Fe3CrO6 in Pc, transition: Néel / r2SCAN+U linear response, Monte Carlo / AFM transition temperature T_N from linear-response Jij 644 K
Li3ScO3 in Pm-3m / HSE06 under pressure (with r2SCAN's cells and pressures) / dE_g/d ln V of the lowest direct gap (HSE06) 1.06 eV
NaLi4Cu3O12 in C2/m, monoclinic / r2SCAN / E_form -0.95 eV per atom
Bi2CoMnO6 in R3 / r2SCAN+U / E_form -1.50 eV per atom